Simulation summary

reaction Ru(EtCp)(dmpd)* → Ru(CH3C(CH)CHC(CH2)CH3)(EtCp)* + H* on Ru(0001) precovered with 7.5 O per nm², 1.59 nm² cell, dmpd: 2,4-dimethylpentadienyl by harmonic transition-state theory on rev-vdW-DF2 (remark: this method missed its lab check on clean surfaces' barriers; may be too fast, as any rise to the separated fragments isn't counted) -> log10 of the forward rate constant in s⁻¹ at 200 °C 8.6, log10 of the forward rate constant in s⁻¹ at 300 °C 9.4, log10 of the forward rate constant in s⁻¹ at 400 °C 10.0
the reaction cyclo[CCHCHCHCH]* → CHCHCHCHC* on Ni(111) by harmonic transition-state theory on RPBE//rev-vdW-DF2 -> log10 of the forward rate constant in s⁻¹ at 200 °C 5.7, log10 of the forward rate constant in s⁻¹ at 300 °C 6.9, log10 of the forward rate constant in s⁻¹ at 400 °C 7.8, log10 k$_{r}$ (s⁻¹) for the reverse reaction at 300 °C 5.3
dissociation of adsorbed cyclo[C(CH$_{2}$CH$_{3}$)(SiI$_{2}$)CHCHCHCH] into adsorbed EtCp and SiI$_{2}$ on the Ru/Si-terminated (110) surface of CsCl-type RuSi by harmonic transition-state theory on optB88-vdW//rev-vdW-DF2 (remark: the same calculation in rev-vdW-DF2 missed its lab check on barriers) -> log10 of the forward rate constant in s⁻¹ at 200 °C 0.9, log10 of the forward rate constant in s⁻¹ at 300 °C 2.9, log10 of the forward rate constant in s⁻¹ at 400 °C 4.3, log10 of the reverse rate constant in s⁻¹ at 300 °C, per site at unit coverages 6.1
loss of one H atom from adsorbed CH$_{3}$NH to the surface, forming CH$_{2}$NH* and H*, on Si-terminated TiSi$_{2}$ (C54) (111) by harmonic transition-state theory on RPBE//rev-vdW-DF2 -> log10 of the forward rate constant in s⁻¹ at 200 °C -1.4, log10 of the forward rate constant in s⁻¹ at 300 °C 1.0, log10 of the forward rate constant in s⁻¹ at 400 °C 2.8, log10 of the reverse rate constant in s⁻¹ at 300 °C, per site at unit coverages 5.0
loss of one H atom from adsorbed CH$_{2}$CH(CH)O to the Mo(321) surface, leaving CH$_{2}$CH(C)O* and H* by harmonic transition-state theory on optB88-vdW//rev-vdW-DF2 (remark: the same calculation in rev-vdW-DF2 missed its lab check on barriers) -> log10 of the forward rate constant in s⁻¹ at 200 °C 10.5, log10 of the forward rate constant in s⁻¹ at 300 °C 11.0, log10 of the forward rate constant in s⁻¹ at 400 °C 11.4, log10 of the reverse rate constant in s⁻¹ at 300 °C, per site at unit coverages 3.9
Mo(HCl)NCl2* dissociation to MoNCl2* + HCl* on β-Mo2N(001) (Mo/N termination) by harmonic transition-state theory on r2SCAN+rVV10//rev-vdW-DF2 (remark: the same calculation in rev-vdW-DF2 missed its lab check on barriers; a bond is so stretched that an adsorbate may be little more than its pieces) -> log10 of the forward rate constant in s⁻¹ at 200 °C 11.4, log10 of the forward rate constant in s⁻¹ at 300 °C 11.7, log10 of the forward rate constant in s⁻¹ at 400 °C 11.8
reaction AlCpCl2* → AlCpCl* + Cl* on Al-terminated Al3Ta(110) by harmonic transition-state theory on r2SCAN+rVV10//rev-vdW-DF2 (remark: the same calculation in rev-vdW-DF2 missed its lab check on barriers) -> log10 of the forward rate constant in s⁻¹ at 200 °C 7.6, log10 of the forward rate constant in s⁻¹ at 300 °C 8.6, log10 of the forward rate constant in s⁻¹ at 400 °C 9.3, log10 of the reverse rate constant in s⁻¹ at 300 °C, per site at unit coverages 12.6, log10 of the probability of reaction per surface impingement from the gas at 300 °C 0.0
the reaction PO* → O* + P* on Al-terminated Al3Ti(110) by harmonic transition-state theory on RPBE//rev-vdW-DF2 (remark: the saddle is mainly another motion than the bond's breaking) -> log10 of the forward rate constant in s⁻¹ at 200 °C 11.3, log10 of the forward rate constant in s⁻¹ at 300 °C 11.5, log10 of the forward rate constant in s⁻¹ at 400 °C 11.7, log10 of the reverse rate constant in s⁻¹ at 300 °C, per site at unit coverages -2.5
the reaction Si2H6* → 2 SiH3* on Si-terminated MnP-type RhSi(011) (axes b < a < c) by harmonic transition-state theory on r2SCAN+rVV10//rev-vdW-DF2 (remark: the same calculation in rev-vdW-DF2 missed its lab check on barriers; the barrier may be far too high, as the path may not begin at the reactant's lowest pose; only an estimate, as no saddle converged) -> log10 of the forward rate constant in s⁻¹ at 200 °C 7.4, log10 of the forward rate constant in s⁻¹ at 300 °C 8.6, log10 of the forward rate constant in s⁻¹ at 400 °C 9.5, log10 of the reverse rate constant in s⁻¹ at 300 °C, per site at unit coverages -4.9, log10 of the probability of reaction per surface impingement from the gas at 300 °C -0.1
reaction Si(CH3)(N(C(CH3)(NCH3))(CH3))* → Me-amd* + SiCH3* on Cu(111), Me-amd: N,N'-dimethylacetamidinate by harmonic transition-state theory on optB88-vdW//rev-vdW-DF2 (remark: the same calculation in rev-vdW-DF2 missed its lab check on barriers) -> log10 of the forward rate constant in s⁻¹ at 200 °C 7.3, log10 of the forward rate constant in s⁻¹ at 300 °C 8.2, log10 of the forward rate constant in s⁻¹ at 400 °C 8.8, log10 of the reverse rate constant in s⁻¹ at 300 °C, per site at unit coverages 10.0
the reaction CCHCHCHC* + O* → CCHCHCC* + OH* on Rh(211) by harmonic transition-state theory on r2SCAN+rVV10//rev-vdW-DF2 (remark: the same calculation in rev-vdW-DF2 missed its lab check on barriers; the slab's lower magnetic state isn't used) -> log10 of the forward rate constant in s⁻¹ at 200 °C, per site at unit coverages -2.3, log10 of the forward rate constant in s⁻¹ at 300 °C, per site at unit coverages 0.4, log10 of the forward rate constant in s⁻¹ at 400 °C, per site at unit coverages 2.2, log10 of the reverse rate constant in s⁻¹ at 300 °C, per site at unit coverages 1.2
the reaction SiClF3* → SiF3* + Cl* on Si-terminated hexagonal MoSi2(10-11) by harmonic transition-state theory on RPBE//rev-vdW-DF2 (remark: the reactant is unbound in this method, so this means little) -> log10 of the forward rate constant in s⁻¹ at 200 °C 1.9, log10 of the forward rate constant in s⁻¹ at 300 °C 3.7, log10 of the forward rate constant in s⁻¹ at 400 °C 4.9
reaction SiCl* + H* → HCl* + Si* on Si-terminated TiSi(210) (axes b < c < a) by harmonic transition-state theory on RPBE//rev-vdW-DF2 (remark: only an estimate, as no saddle converged) -> log10 of the forward rate constant in s⁻¹ at 200 °C, per site at unit coverages -2.9, log10 of the forward rate constant in s⁻¹ at 300 °C, per site at unit coverages -0.1, log10 of the forward rate constant in s⁻¹ at 400 °C, per site at unit coverages 1.8, log10 of the reverse rate constant in s⁻¹ at 300 °C, per site at unit coverages 5.7
conversion of the ring species cyclo[CH(SiH)CHCHCHCH]* to cyclo[CH(Si)CHCHCHCH]* with release of H* onto Co/Si-terminated CoSi$_{2}$(110) by harmonic transition-state theory on rev-vdW-DF2 (remark: this method missed its lab check on barriers; the saddle has no imaginary mode on a rigid slab) -> log10 of the forward rate constant in s⁻¹ at 200 °C 9.6, log10 of the forward rate constant in s⁻¹ at 300 °C 10.4, log10 of the forward rate constant in s⁻¹ at 400 °C 11.0, log10 of the reverse rate constant in s⁻¹ at 300 °C, per site at unit coverages 8.2
the reaction ZrI2* → ZrI* + I* on Si-terminated ZrSi2(021) (axes c < a < b) by harmonic transition-state theory on optB88-vdW//rev-vdW-DF2 (remark: the same calculation in rev-vdW-DF2 missed its lab check on barriers) -> log10 of the forward rate constant in s⁻¹ at 200 °C 6.2, log10 of the forward rate constant in s⁻¹ at 300 °C 7.3, log10 of the forward rate constant in s⁻¹ at 400 °C 8.0, log10 of the reverse rate constant in s⁻¹ at 300 °C, per site at unit coverages 7.9
SiClOC(CH$_{3}$)(CHC(CH$_{3}$)(O))* → acac* + SiCl* on the Si-terminated IrSi(011) surface (b < a < c), acac: acetylacetonate by harmonic transition-state theory on optB88-vdW//rev-vdW-DF2 (remark: the same calculation in rev-vdW-DF2 missed its lab check on barriers) -> log10 of the forward rate constant in s⁻¹ at 200 °C 2.0, log10 of the forward rate constant in s⁻¹ at 300 °C 4.2, log10 of the forward rate constant in s⁻¹ at 400 °C 5.7, log10 of the reverse rate constant in s⁻¹ at 300 °C, per site at unit coverages 12.5
bond scission in adsorbed H$_{2}$O$_{2}$ to give 2 OH* on Ir(111) by harmonic transition-state theory on rev-vdW-DF2 (remark: this method missed its lab check on barriers) -> log10 of the forward rate constant in s⁻¹ at 200 °C 12.1, log10 of the forward rate constant in s⁻¹ at 300 °C 12.3, log10 of the forward rate constant in s⁻¹ at 400 °C 12.4, log10 of the reverse rate constant in s⁻¹ at 300 °C, per site at unit coverages -7.3, log10 of the probability of reaction per surface impingement from the gas at 300 °C 0.0
elementary step CH$_{3}$CH(CH$_{3}$)NC(CH$_{3}$)N* → CH$_{3}$C(CH$_{3}$)NC(CH$_{3}$)N* + H* at the Al/Ni-terminated (110) surface of NiAl by harmonic transition-state theory on RPBE//rev-vdW-DF2 -> log10 of the forward rate constant in s⁻¹ at 200 °C 0.2, log10 of the forward rate constant in s⁻¹ at 300 °C 2.3, log10 of the forward rate constant in s⁻¹ at 400 °C 3.8, log10 of the reverse rate constant in s⁻¹ at 300 °C, per site at unit coverages 8.3
reaction (Cp)* → CHCHCHCHCH* on Al/Rh-terminated RhAl(110) by harmonic transition-state theory on optB88-vdW//rev-vdW-DF2 (remark: the same calculation in rev-vdW-DF2 missed its lab check on barriers) -> log10 of the forward rate constant in s⁻¹ at 200 °C -4.7, log10 of the forward rate constant in s⁻¹ at 300 °C -1.6, log10 of the forward rate constant in s⁻¹ at 400 °C 0.5, log10 k$_{r}$ (s⁻¹) for the reverse reaction at 300 °C 6.8
the reaction CH2NCH* → CH2NC* + H* on Si-terminated NiSi2(111) by harmonic transition-state theory on optB88-vdW//rev-vdW-DF2 (remark: the same calculation in rev-vdW-DF2 missed its lab check on barriers; the surface itself rearranges) -> log10 of the forward rate constant in s⁻¹ at 200 °C 2.1, log10 of the forward rate constant in s⁻¹ at 300 °C 4.2, log10 of the forward rate constant in s⁻¹ at 400 °C 5.8
the reaction RuF5* + Al* → RuF4* + AlF* on Al-terminated RuAl(100) by harmonic transition-state theory on r2SCAN+rVV10//rev-vdW-DF2 (remark: the same calculation in rev-vdW-DF2 missed its lab check on barriers; the saddle is only one stage's, and another may be higher; DFT didn't follow the whole path) -> log10 of the forward rate constant in s⁻¹ at 200 °C, per site at unit coverages 8.2, log10 of the forward rate constant in s⁻¹ at 300 °C, per site at unit coverages 9.0, log10 of the forward rate constant in s⁻¹ at 400 °C, per site at unit coverages 9.5, log10 of the reverse rate constant in s⁻¹ at 300 °C, per site at unit coverages -8.4
CH$_{2}$CC(a) → CHCC(a) + H(a) on the Si-terminated (10-12) face of TaSi$_{2}$ by harmonic transition-state theory on r2SCAN+rVV10//rev-vdW-DF2 (remark: the same calculation in rev-vdW-DF2 missed its lab check on barriers) -> log10 of the forward rate constant in s⁻¹ at 200 °C 5.8, log10 of the forward rate constant in s⁻¹ at 300 °C 7.0, log10 of the forward rate constant in s⁻¹ at 400 °C 8.0
elementary step SiClI$_{2}$* → SiI$_{2}$* + Cl* at the Co/Si-terminated (100) surface of CoSi by harmonic transition-state theory on RPBE//rev-vdW-DF2 -> log10 of the forward rate constant in s⁻¹ at 200 °C 6.6, log10 of the forward rate constant in s⁻¹ at 300 °C 7.6, log10 of the forward rate constant in s⁻¹ at 400 °C 8.4, log10 of the reverse rate constant in s⁻¹ at 300 °C, per site at unit coverages 7.2
dissociation step SiH$_{2}$SiH$_{2}$(a) → 2 SiH$_{2}$(a) on PtSi(011) with an outermost Si layer (cell edges b < a < c) by harmonic transition-state theory on optB88-vdW//rev-vdW-DF2 (remark: the same calculation in rev-vdW-DF2 missed its lab check on barriers) -> log10 of the forward rate constant in s⁻¹ at 200 °C 0.2, log10 of the forward rate constant in s⁻¹ at 300 °C 2.3, log10 of the forward rate constant in s⁻¹ at 400 °C 3.8, log10 of the reverse rate constant in s⁻¹ at 300 °C, per site at unit coverages 7.2